Calculated properties

r²SCAN + SOC run on alpha-diniobium carbide (space group No. 62), r2SCAN structure, axes b < c < a finished: average Fermi velocity = 3.92 ×10⁵ m/s
r²SCAN + SOC run on CaPd2P2 (space group No. 139), r2SCAN structure finished: average Fermi velocity = 6.91 ×10⁵ m/s
r2SCAN run on InTaSe2 (space group No. 187), r2SCAN structure (remark: the lattice has imaginary phonons at 295 K in one or more functionals) finished: average Fermi velocity = 6.10 ×10⁵ m/s
LAK run on Rh3P2 (space group No. 115), r2SCAN structure (remark: the lattice has imaginary phonons at 295 K in one or more functionals) finished: average Fermi velocity = 4.41 ×10⁵ m/s
r2SCAN run on Zr2Al4C5 (space group R-3m), r2SCAN structure finished: average Fermi velocity = 4.41 ×10⁵ m/s
PBEsol run on pyrite-type nickel diphosphide, r2SCAN structure (remark: it has a gap, or nearly one, in some functional, so may be no metal) finished: average Fermi velocity = 3.31 ×10⁵ m/s
HSE06 run on NiAs-type RhBi, r2SCAN structure (remark: the lattice has imaginary phonons at 295 K in one or more functionals) finished: average Fermi velocity = 9.92 ×10⁵ m/s
HSE06 run on YCu4In (space group No. 216), r2SCAN structure (remark: its Fermi surface is small, so slight doping could change this greatly) finished: average Fermi velocity = 3.96 ×10⁵ m/s
r²SCAN + SOC run on Zr3Cu4Si2 (space group No. 189), r2SCAN structure finished: average Fermi velocity = 2.85 ×10⁵ m/s
PBEsol run on La3TlC (space group Pm-3m), r2SCAN structure finished: average Fermi velocity = 3.64 ×10⁵ m/s
LAK run on YCI (space group C2/m), r2SCAN structure, axes b < a < c (remark: without dispersion, so weakly bound layers or chains may lie too far apart) finished: average Fermi velocity = 5.42 ×10⁵ m/s
LAK run on YGe3 (space group Cmcm), r2SCAN structure, axes c < a < b finished: average Fermi velocity = 9.16 ×10⁵ m/s
PBEsol run on LaPd2Ge2 (space group No. 139), r2SCAN structure finished: average Fermi velocity = 6.18 ×10⁵ m/s
LAK run on NaAuIn2 (space group No. 63), r2SCAN structure, axes a < c < b finished: average Fermi velocity = 8.79 ×10⁵ m/s
LAK run on Pd5TlP (space group P4/mmm), r2SCAN structure finished: average Fermi velocity = 7.00 ×10⁵ m/s
r2SCAN run on SrPd2Ge2 (space group No. 139), r2SCAN structure finished: average Fermi velocity = 6.82 ×10⁵ m/s
PBEsol run on RbHg2 (space group No. 74), r2SCAN structure, axes a < b < c finished: average Fermi velocity = 6.15 ×10⁵ m/s
LAK run on YPdZn (space group No. 189), r2SCAN structure finished: average Fermi velocity = 4.34 ×10⁵ m/s
r²SCAN + SOC run on LuPd2Si (space group Pnma), r2SCAN structure, axes c < b < a finished: average Fermi velocity = 4.01 ×10⁵ m/s
HSE06 run on m-tantalum trisulfide, r2SCAN structure, axes b < a < c (remark: without dispersion, so weakly bound layers or chains may lie too far apart) finished: average Fermi velocity = 6.75 ×10⁵ m/s
LAK run on SrIn2 (space group No. 194), r2SCAN structure finished: average Fermi velocity = 5.68 ×10⁵ m/s
r²SCAN + SOC run on YPdPb (space group No. 189), r2SCAN structure finished: average Fermi velocity = 4.86 ×10⁵ m/s
LAK run on RhIn3 (space group No. 136), r2SCAN structure finished: average Fermi velocity = 5.73 ×10⁵ m/s
HSE06 run on A15 Mo3Os (space group No. 223), r2SCAN structure finished: average Fermi velocity = 4.75 ×10⁵ m/s